First-principles data

alpha-quartz GeO2, Pt_Ge defect / DD-RSH-CAM (remark: a further charge may be stable) / lowest stable charge state: -4 e
zinc-blende ZnS in F-43m, As on Zn's site / HSE06 / lowest stable charge state: -1 e
cubic ordered Mg0.25Zn0.75Se in #215, Rh_Zn defect, an ordered alloy / r2SCAN with HSE06 band edges / lowest stable charge state: -1 e
Al4Sb3As in P-43m, interstitial C, an ordered alloy / DD-RSH-CAM (remark: a lower state may be missing; this method missed its lab check) / lowest stable charge state: -2 e
In3AlAs4 in P-43m, Re on Al's site, an ordered alloy / HSE06 / lowest stable charge state: 0.00 e
ordered Hf0.5Zr0.5O2 in #4, Rh_Hf defect, an ordered alloy / r2SCAN with HSE06 band edges / lowest stable charge state: -5 e
orthorhombic PbZrO3, B_Zr defect / r2SCAN with HSE06 band edges (remark: a charge may not be stable; a further charge may be stable; this method missed its lab check) / lowest stable charge state: -5 e
rutile MgF2 in P42/mnm, Bi on Mg's site / r2SCAN with HSE06 band edges (remark: a charge may not be stable) / lowest stable charge state: -3 e
cubic ordered In0.25Al0.75P in #215, Ta_In defect, an ordered alloy / DD-RSH-CAM (remark: a charge may not be stable) / lowest stable charge state: -1 e
cubic Dy2O3 in #206, Ru_i defect / DD-RSH-CAM (remark: a lower state may be missing; a further charge may be stable; this method missed its lab check) / lowest stable charge state: -2 e
beta-Si3N4 in P63/m, Ta on Si's site / r2SCAN with HSE06 band edges (remark: a charge may not be stable; the carriers may be the host's own; this method missed its lab check) / lowest stable charge state: -4 e
triclinic ordered GeSe0.75S0.25 in #2, Co_i defect, an ordered alloy / HSE06 (remark: a lower state may be missing; this method missed its lab check) / lowest stable charge state: -1 e